DFT results

Formula & System & Functional & Remark & Result \\
\hline
wurtzite GaN & Ge_Ga center, charge +1, atom: N with 1 Ge at 1.88 Å and 3 Ga at 1.99 to 2.00 Å, 1.9 Å from the defect & PBEsol ΔSCF on r²SCAN geometries & such values missed their lab check & N 1s BE shift vs. pristine crystal 0.90 eV \\
wet-etch step in which aqueous HF2⁻ and NH4⁺ together break the Ti-O bond of the TiO2 model Ti(OH)3-OTi(OH)3 & with 3 extra waters treated explicitly, 1 mol L⁻¹ preassembled etchant, metal first coordinates the incoming group & ωB97M-V/SMD//B3LYP-D4 & this method missed its lab check; includes the metal's uptake of water; the metal may hold too few waters; forms with a further bridge, which can be much lower, were left out & ΔE_el(separated reactants → reactant complex) -64.0 kJ mol⁻¹; electronic energy of the Ti–F bond-forming first transition state with respect to the separated reactants -57.3 kJ mol⁻¹; ΔE_elec(separated reactants → IM1, bond unbroken, new metal-bound group other than H2O) -107.4 kJ mol⁻¹; relative electronic energy of TS2 (Ti–F bond forming, separated reactants = 0) -94.9 kJ mol⁻¹; electronic energy change from separated reactants to the second intermediate, in which the metal has gained a ligand other than water and the bond is still intact -150.9 kJ mol⁻¹; electronic energy of TS3 (Ti-O bond cleavage) relative to the separated reactants -91.8 kJ mol⁻¹ \\